Simulation summary

[MS2] LaZnO2 (P4/mmm) (remark: doubtful: it includes the strain energy of another functional's geometry): energy of mixing from ZnO and LaO in the F-43m structure = -227.0 meV/atom